Calculated properties

| formula | system | method | remark | ⁶⁷Zn NQCC (C_Q) [MHz] |
|---|---|---|---|---|
| amorphous Ga-Zn-O with Ga:Zn = 1:5 | Zn atom (bonded to 4 O; 3.91 Å from the defect) at an O vacancy (charge 0; the missing O was bonded to 2 Ga and 1 Zn; nearest metals Ga at 1.3 Å, Ga at 1.5 Å, Zn at 2.6 Å, Zn at 3.1 Å and Zn at 3.1 Å) | LAK on r2SCAN geometries | such values missed their lab check; a learned potential made the glass | -21.6 |